DFT results

| Formula | Symmetry | Case | Method | Remark | Result |
|---|---|---|---|---|---|
| 4H-SiC | P6$_{3}$mc | Fe$_{\mathrm{i}}$ defect, total magnetization (μB): 3 for q = +1, 2 for q = 0, metastable minimum for q = +1 | DD-r2SCAN | such values missed their lab check | emission linewidth at 0 K for electron capture by the +1 charge state 0.39 eV; free-to-bound emission linewidth at 0 K (hole capture in charge state 0) 0.40 eV |
| MoOBr$_{3}$(ads) → MoOBr$_{2}$(ads) + Br(ads) on Si-terminated Mo$_{3}$Si(110) | - | - | RPBE//rev-vdW-DF2 | no saddle, as the path falls straight to the products; the top lies below the separated reactants or products | E$_{max}$(proposed path) − E(adsorbed reactant) -0.19 eV |
| phosphosilicate glass with one P to eight Si (modelled as Si32P4O74) | - | one HCl molecule, at one cell's lowest site, centred 3.03 Å from the nearest atom of the undisturbed glass, closest contact H to O 1.78 Å, at rest | r2SCAN+rVV10 | the glass is a bond-switching model; for the intact gas, which may also react with the glass | net molecular charge (Bader) -0.01 e; bond length of the molecule 1.307 Å; maximum atomic displacement of the glass 0.08 Å; glass deformation energy E$_{def}$ 0.06 eV |
| (Al, F) co-substituted perovskite SrTiO$_{3}$ (1 Al on Ti sites and 1 F on O sites per 8 formula units) | - | most stable configuration found, fully relaxed, P1 symmetry, pseudocubic a ≤ b ≤ c | LDA | the same calculation in r2SCAN+rVV10 missed its lab check; the cell is polar, so this may be a frozen ferroelectric's response; omits the quantum motion that keeps real SrTiO3 non-polar | soft-mode frequency along the a axis 100 cm⁻¹; soft-mode frequency (E ∥ b) 100 cm⁻¹; frequency of the c-polarised soft phonon 33 cm⁻¹; a-axis soft-mode contribution normalized to the a-axis ionic dielectric constant 0.24; relative weight of the soft mode in the phonon part of the permittivity (E ∥ b) 0.11; soft-mode fraction of the ionic dielectric constant along c 0.13 |
| gaseous GaHF2⁺ | - | doublet, rearranged, cation of: difluorohydridogallium | ωB97X-D3(BJ) | - | Ga–H distance 2.741 Å; shortest gallium–fluorine distance 1.718 Å |
| monolayer BN supported by a polar CuInP$_{2}$Se$_{6}$ monolayer | - | BN(√7×√7)/polar layer(1×1), interlayer twist 19°, polar layer strained to commensurability, its Cu-free face at the interface, its dipole away from the interface | HSE06 on r2SCAN+rVV10 geometries | not checked against measurements | calculated electronic band gap 1.75 eV |
| bare (0001) face of cobalt | - | reaction [C5H14NSi]* + MoO2Cl2 → Cl* + [C5H14NSi]MoO2Cl* at a full inhibitor layer of (dimethylamino)trimethylsilane (bound by SiMe3(NMe2) → SiC5H14N* + ½ H2; 2.0 per nm²), cell footprint 1.47 nm², gas pressure set to 10 Pa | transition-state theory on rev-vdW-DF2//r2SCAN+rVV10 | not checked against measurements; an upper limit; other bonds change too; with estimated vibrations | log10 of the net turnover frequency in s⁻¹ at 250 °C, neglecting competing reactions 4.2; log10 of the net turnover frequency in s⁻¹ at 400 °C, neglecting competing reactions 4.2; log10 of the net turnover frequency in s⁻¹ at 550 °C, neglecting competing reactions 4.0 |
| clean NiSi(010) (Pnma setting, b the shortest axis) | - | surface Si atom (bonded to 4 Ni and Si, and to C of the adsorbate; 0.2 Å above the adsorbate-free surface's top heavy atom; one of 2 alike) beside reacted InMe3 (split into CH3In (on Ni and Si) and 2 × CH3 (on Si)), 0.89 nm⁻² coverage | r2SCAN+rVV10 | the thin slab distorts; the surface is metastable, as it has a lower form; other products may be lower | shortest Si-Ni bond distance 2.27 Å; max. Si-Ni bond distance 2.38 Å; Si-Si bond distance 2.57 Å; Si(surface)-C(adsorbate) bond distance 1.89 Å |
| reaction Mo(N(CH3)2)4* → Mo(CH3NCH2)(N(CH3)2)3* + H* on Mo(111) | - | - | rev-vdW-DF2 | this method missed its lab check | forward activation barrier from the adsorbed reactant 0.31 eV; E$_{TS}$ − E(gas-phase reactant) -3.27 eV |
| clean Si(001)-(2×1) with rebonded SB steps | - | reaction SiH3CH3(g) → SiH2CH3* + H* (dissociative adsorption) at the two atoms of the upper terrace's last dimer (bare Si and bare Si), 4.73 nm² slab cell | r2SCAN+rVV10 | this method missed its lab check on barriers; the steps were kept buckled, though a level form with spins is lower in some methods | ΔE$_{TS}$ with reactants at infinite separation as reference -0.20 eV; activation energy for the back reaction 1.99 eV |
| layer of (100)-oriented o-Hf$_{0.5}$Zr$_{0.5}$O$_{2}$ with an amorphous SiO$_{2}$ underlayer | - | Hf atom (bonded to 7 O at 1.94 to 2.31 Å; 3.8 Å from the defect's centre; 1.4 Å into the orthorhombic Hf0.5Zr0.5O2 from the interface) at interstitial H (charge +1; 1.4 Å into the amorphous SiO2 from the interface) in a stack | HSE06 ΔSCF | atoms' shifts narrowly missed their lab check; one small model of the interface; the alloy is an ordered stand-in; the frozen core made Hf's shifts 21% too large in test molecules | core-level Hf 4f binding-energy shift (relative to the mean line inside the orthorhombic Hf0.5Zr0.5O2 without the defect) 0.16 eV |
| the fourth transition state in the aqueous cleavage of the Ge-O bond of Ge(OGeH3)(OH)2-OGeH3 (a cluster model of GeO2) by water | - | 3 further explicit waters, in pure water, associative path; at this point: Ge-O breaks | B3LYP-D4/C-PCM | - | Ge–O distance to the leaving group 2.408 Å; absolute value of the imaginary frequency 80 cm⁻¹ |
| isolated Ir atom on suspended defect-free single-layer h-BN, strained 6% biaxially in tension | - | relaxed adsorption geometry | r2SCAN+rVV10 | - | net Bader charge of Ir 0.00 e; Hirshfeld magnetic moment of Ir 0.95 μB; net magnetic moment (spin) 1 μB; d$_{min}$(Ir–N) 2.01 Å; d$_{min}$(Ir–B) 2.27 Å |
| interstitial O near the a-HfO$_{2}$/a-InGaZn$_{4}$O$_{7}$ interface | - | distance to interface 1 = 1.9 Å, in a-HfO$_{2}$, local coordination 2 Hf + 1 O at q = +2, 4 Hf at q = -2 | TASK | one site in one model; not converged with the cell's size; the same calculation in HSE06 missed its lab check | U_eff = E(q+1) + E(q−1) − 2E(q) at q = +1 0.75 eV |
| a-Si$_{3}$N$_{4}$ with 4.3 NH$_{2}$/nm² and 4.3 NH/nm² | - | reaction [C2H3O2]* + Ru(EtCp)2 → EtCp* + [C2H3O2]Ru(EtCp) (Ru(EtCp)2 = bis(ethylcyclopentadienyl)ruthenium) at a full inhibitor layer of acetic acid (bound by AcOH + NH2* → C2H3O2* + NH3; 4.3 per nm²), lateral cell area: 1.16 nm² | r2SCAN+rVV10 | not checked against measurements; from a constrained structure, not a true saddle; its edge-sharing tetrahedra may be unusually reactive; one patch of a glass that a learned potential made; the slab has a lower form | ΔE‡ relative to the separated reactants 5.11 eV; activation energy E$_{a}$ referenced to the adsorbed state 5.96 eV |
| dried amorphous SiO$_{2}$ surface exposing strained Si sites (free OH density 1.4 nm⁻²) | - | reaction [C6H5N]H* + MoO2Cl2 → [C6H5N]MoO2Cl* + HCl at a full inhibitor layer of aniline (bound by aniline → C6H6N* + H*; 1.4 per nm²), less one molecule per cell,, cell footprint 1.45 nm², gas pressure set to 10 Pa | transition-state theory on r2SCAN+rVV10 | not checked against measurements; one patch of a glass that a learned potential made; the slab has a lower form; with estimated vibrations | log10 of the net turnover frequency in s⁻¹ at 250 °C, neglecting competing reactions -6.2; log10 of the net turnover frequency in s⁻¹ at 400 °C, neglecting competing reactions -4.9; log10 of the net turnover frequency in s⁻¹ at 550 °C, neglecting competing reactions -4.0 |
| underdense amorphous InGaZnO$_{4}$ of density 5.24 g/cm³ | - | O atom (bonded to 1 In, 1 Ga and 1 Zn; 3.13 Å from the defect) at an O vacancy holding two H (charge +2; as one H on metal and a hydroxyl; the missing O was bonded to 2 In and 2 Zn; nearest metals Zn at 1.9 Å, Zn at 2.0 Å, In at 2.3 Å, In at 2.7 Å and Ga at 3.5 Å) | HSE06 on r2SCAN geometries | such values missed their lab check; a learned potential made the glass | ¹⁷O NMR quadrupolar coupling parameter C_Q 6.15 MHz |
| Rh adatom on free-standing O-doped 1H-MoS$_{2}$ monolayer (one upper-face S replaced by O) | - | - | RPBE on r2SCAN+rVV10 geometries | the same calculation in r2SCAN+rVV10 missed its lab check | depth of the deepest binding site below the free-atom energy (positive if bound) 2.38 eV; relative energy of the permeation transition state (reference: isolated atom) 1.70 eV; energy relative to an adatom on the pristine sheet at its deepest site -0.02 eV; energy of the penetration transition state referenced to the adatom on the pristine sheet 4.05 eV |
| CaPtSi | P2$_{1}$3 | r²SCAN geometry | r2SCAN+SOC | - | ρ₀λ product (constant mean free path approximation) 38.8 ×10⁻¹⁶ Ω m² |
| interstitially incorporated Sn in amorphous SiO$_{2}$ | - | q = +2, E$_{F}$ = E$_{g}$/2 above the VBM, average of the lowest-energy sites of all cells | DD-PBE0 on r2SCAN geometries | not checked against measurements; a learned potential made the glass | solution energy with a gas-phase Sn atom as reference -1.11 eV |
| hydrogenated amorphous silicon carbide (a-SiC:H, 42 at.% H, Si$_{40}$C$_{44}$H$_{60}$ cell) | - | reaction Si-CH3 + HF → Si-F + CH4 of one molecule with one Si-CH3 bond, at one 1.88 Å bond picked for a low transition state, with the attacked Si bonded to 2 C and 2 Si, and the leaving C to 3 H and 1 Si at angles of 108°, 109° and 114° to the bond | PBE0-D3(BJ) on r2SCAN+rVV10 geometries | the same calculation in r2SCAN+rVV10 missed its lab check on reaction energies; the glass is a bond-switching model | final-state energy relative to the free reactant molecule and pristine glass (by-product in the gas phase, negative if exoergic) -1.46 eV |
| formation of the MoO$_{2}$⁺/Br⁻ ion pair in electron collisions with free MoO$_{2}$Br molecules | - | - | r2SCAN-D4//ωB97X-D3(BJ) | not checked against measurements | thermochemical threshold at 0 K 9.36 eV |
| gaseous NiCp2⁺ | - | doublet, cation of: bis(cyclopentadienyl)nickel | ωB97X-D3(BJ) | a structure keeps a stray imaginary mode | distance from the Ni centre to the nearest ligand C atom 2.057 Å; center-to-ligand d$_{max}$(Ni–C) 2.126 Å; angle subtended at Ni by the centres of the cyclopentadienyl rings 180 degrees |
| polar orthorhombic (Pca21) Hf$_{0.5}$Zr$_{0.5}$O$_{2}$ | - | (001) film, equibiaxial strain +3%, one SQS realization, cell contents Hf$_{16}$Zr$_{16}$O$_{64}$ | PBEsol | not checked against measurements | mean static k value at fixed strain 28.7; static dielectric constant normal to the film at fixed strain 28.4; average ion-clamped dielectric constant ε$_{∞}$ 5.32; static dielectric tensor component ε$_{11}$ at fixed strain, with 1 along the long axis a 22.9; clamped static relative permittivity along b 34.7; static dielectric constant parallel to the polarization axis c at constant strain 28.4 |